| Formula | Space group | Case | Method | Remark | Formation energy [eV] |
|---|---|---|---|---|---|
| Cs3PdH5 | P4/mbm | neutral H vacancy (6-fold site), 36-atom cell, from the pure elements | HSE06 | doubtful: it includes the strain energy of another functional's geometry | 0.99 |
| triclinic Pb7Se3Te4 | P1 | neutral V_Te (site 1 of 4), 42-atom simulation cell, with respect to the elemental phases | r2SCAN+SOC | doubtful: it includes the strain energy of another functional's geometry | 1.95 |
| La3Y5S8 | R-3m | neutral S vacancy (next to 3 La and 3 Y), 32-atom cell, from the pure elements | r2SCAN | - | 4.87 |
| tetragonal NbWMo2Si8 | I4/mmm | neutral V_Si (next to 4 Mo, 1 Nb and 5 Si), 24-atom simulation cell, with respect to the elemental phases | mBEEF | - | 3.05 |
| monoclinic In3Al3As4Sb2 | Cm | neutral Sb_i, 36-atom simulation cell, with respect to the elemental phases | rev-vdW-DF2 | doubtful | 2.82 |
| In7GaP5As3 | P3m1 | neutral In vacancy (site 2 of 7), 48-atom cell, from the pure elements | r2SCAN+SOC | doubtful: it includes the strain energy of another functional's geometry | 3.82 |
| HfZr4Nb2N7 | Cm | neutral N vacancy (site 4 of 7), 42-atom cell, from the pure elements | PET-OMAD-S (machine-learned potential) | - | 2.15 |
| orthorhombic Pt6AuCu5 | Immm | neutral V_Cu (site 2 of 3), 36-atom simulation cell, with respect to the elemental phases | HSE06 | doubtful: it includes the strain energy of another functional's geometry | 1.65 |
| Sr2Ni4SnSb3 | P-4m2 | neutral Sn-on-Sr antisite, 30-atom cell, from the pure elements | HSE06 | doubtful: it includes the strain energy of another functional's geometry | 2.58 |
| trigonal MgCrF6 | P312 | neutral Cr_i, 24-atom simulation cell, with respect to the elemental phases | HSE06 | doubtful: it includes the strain energy of another functional's geometry | -7.97 |
| Ga4P3As | P2221 | neutral P vacancy (site 1 of 3), 32-atom cell, from the pure elements | PBEsol | - | 3.23 |
| trigonal Hf4Se7Te | P3m1 | neutral V_Hf (site 4 of 4), 36-atom simulation cell, with respect to the elemental phases | r2SCAN+D3(BJ) | - | 8.10 |